[r2SCAN meta-GGA] Cs2O3Pt in Immm: density = 6.41 g/cm3, energy relative to competing phases = 74 meV atom⁻¹, atomization energy per atom = 3.69 eV per atom, density of states at the Fermi level = 0.47 per eV per atom
[r2SCAN meta-GGA] AlAs2MnNa in I-4m2: computed energy band gap = 0.7 eV
[PBEsol against the same structure] Pt2Sc3 in R-3, compare: structure: ΔE (PBEsol) with respect to the trial's reported lower-lying structure = 27 meV atom⁻¹
[DFT (PBE)] spinel Ga2O4Zn in Fd-3m: enthalpy of formation = -1.8 eV per atom
[r2SCAN+rVV10] FOV in Pmmn: enthalpy of formation = -2.9 eV per atom
[r2SCAN+rVV10] Cl8NbSi in P-1: enthalpy of formation = -1.5 eV per atom
[r2SCAN+U] MnGeCl4 in Fdd2: magnetic moment per atom = 0.0 μB per atom
[r2SCAN+rVV10] KPb2Pt in R-3m: density = 8.96 g/cm3, atomization energy per atom = 3.58 eV per atom, density of states at the Fermi level = 0.302 per eV per atom